First-principles data

Compound  Symmetry  System  Theory  Remark  Result
SH on N's site in free-standing monolayer h-BN  -  -  rev-vdW-DF2  the conduction band edge is a weakly bound state; such values missed their lab check  donor level (+1/0) below E_c 4.88 eV; acceptor level (0/-1) below E_c -0.64 eV
amorphous In-Ga-Zn-O (In:Ga:Zn = 5:1:6)  -  H atom (neighbours Zn at 1.68 Å (which has 4 O), Zn at 1.99 Å (4 O); nearest O at 2.35 and 2.55 Å) at interstitial H (charge 0; as H on metal; nearest metals Zn at 1.7 Å, Zn at 2.0 Å, Zn at 2.5 Å, In at 2.6 Å and Zn at 3.0 Å)  LAK on r2SCAN geometries  a learned potential made the glass; the structure isn't a minimum in HSE06; this form is never the stable one in HSE06  integrated s spin density within the atom's PAW sphere 0.156 electrons
amorphous In-Ga-Zn-O (In:Ga:Zn = 1:3:2)  -  O atom (bonded to 2 Ga and 1 Zn; 3.06 Å from the defect) at an O vacancy (charge 0; the missing O was bonded to 3 Ga; nearest metals Ga at 1.4 Å, Ga at 1.7 Å, Ga at 1.9 Å, Zn at 3.5 Å and Zn at 3.5 Å)  HSE06 on r2SCAN geometries  such values missed their lab check; a learned potential made the glass  C_Q(¹⁷O) 6.66 MHz
methylated amorphous SiO2 with 2.8 Si-CH3/nm² and 1.4 OH/nm² (model of SiOCH)  -  reaction O-H* + TiBr4 → O-TiBr3* + HBr, 10 Pa gas pressure, 1.45 nm² cell  transition-state theory on optB88-vdW//r2SCAN+rVV10  r2SCAN+rVV10 missed its lab check on sticking probabilities; one patch of a glass that a learned potential made; the slab may have a lower form  Arrhenius activation energy of the reaction from the adsorbed state at 250 °C 0.34 eV; log10(k/s⁻¹) from the adsorbed state at 250 °C 9.6; decadic logarithm of the reverse reaction rate constant, k in s⁻¹, at 250 °C 6.5; log10 of the reactive sticking probability at 250 °C -2.7
freestanding ZrO2 membrane with (011) faces and 8 cation layers, derived from the polar oIII polymorph (Pca2_1)  -  P ∥ c, 4 H2O(ads) per face and 1 H⁺ transferred (+ face → − face) per 38 Å² cell  one-shot HSE06 on r2SCAN+rVV10 orbitals and geometries  not checked against measurements; some molecules are loosely bound and turn easily; sensitive to the arrangement of H; the k-mesh can miss a band edge  electron affinity χ of the positively poled surface, referenced to the bulk conduction band minimum 2.20 eV; depth of the bulk conduction band minimum below the vacuum level of the negative polar face 1.26 eV
O-vacancy defect in a-In-Ga-Zn-O of metal composition In:Ga:Zn = 2:3:1 (atomic)  -  174-atom cell, configuration 1, Fermi energy at the conduction band edge, ½O2 reference  DD-PBE0  a learned potential made the glass; not checked against measurements  formation energy at the most stable site in charge state +2 2.99 eV; formation energy at the most stable site in charge state 0 2.59 eV
beta-Ga2O3  -  antimony on the gallium site, Wyckoff position 4i, 6-fold coordinated by O at 2.00 Å on average, Δμ_i = 0 for all elements (elemental references)  HSE  not checked against measurements  formation energy (E_F = E_g/2) 1.15 eV; favoured charge state with the Fermi energy at the middle of the band gap 2 e; energy of formation for net charge +2 with the electron chemical potential at the VBM -3.08 eV; energy of formation for net charge 0 with the electron chemical potential at the VBM 4.03 eV
rutile TiO2 with 2 Al for Ti and 1 O vacancy in 16 formula units  -  lowest arrangement found, (110) film strained 50% of the way to the lattice of SnO2, space group Cm, the ideal rutile cell's axes a ≤ b  GGA-PBEsol  not checked against measurements; the rutile cell can't hold a distortion that may lower it; for one orientation of the dopants; undoped rutile TiO2 comes out much too soft; includes local shifts around the defects  average a-axis polar displacement of titanium atoms 0.036 Å; average polar displacement of Ti along b 0.036 Å; average polar displacement of Ti along c 0.105 Å
TiO2 in the rutile structure with Al on 2 of the Ti sites and 1 O site left vacant in 16 formula units  -  lowest-energy configuration found, (001) film under +1% biaxial strain, space group Cm, ideal rutile axes with a ≤ b, single domain at 0 K and constant strain  GGA-PBEsol  the same calculation in r2SCAN+rVV10 missed its lab check; the rutile cell can't hold a distortion that may lower it; functionals disagree on whether it's polar; seems to include a switch that may be irreversible; the cell is polar, so this may be a frozen ferroelectric's response; r2SCAN+rVV10 missed a lab check of how strain shifts anatase's soft mode; undoped rutile TiO2 comes out much too soft  out-of-plane ΔP at 1 MV/cm (softer polarity) 40.40 μC/cm2; out-of-plane energy storage density at 1 MV/cm (softer polarity) 4.35 J/cm³
amorphous In-Ga-Zn oxide (In:Ga:Zn = 3:1:1)  -  H atom (neighbours In at 1.80 Å (which has 5 O), In at 2.02 Å (4 O); nearest O at 2.56 and 2.85 Å) at an O vacancy holding one H (charge -1; as H on metal; the missing O was bonded to 3 In; nearest metals In at 1.8 Å, In at 1.9 Å, In at 2.1 Å, Ga at 3.5 Å and In at 3.7 Å)  LAK on r2SCAN geometries  such values missed their lab check, which had only other elements; a learned potential made the glass; it may ionize in a larger cell; metals trap two of the electrons, and in HSE06 such forms are almost never as stable as charge +1  ²H quadrupole coupling C_Q (eQV_zz/h) 0.062 MHz; η (EFG) 0.19
an extra Ni atom in amorphous Ni60Nb40  -  relaxed from the largest voids, mean over sites  PBEsol on r2SCAN geometries  not checked against measurements; a learned potential made the glass  solution energy referenced to bulk Ni 0.06 eV
AlN  #216  four-layer hexagonal inclusion on (111), for the pair of bounding faces  LDA on r2SCAN geometries  -  −eΔφ across the fault, going toward the cation face (φ = electrostatic potential) 0.977 eV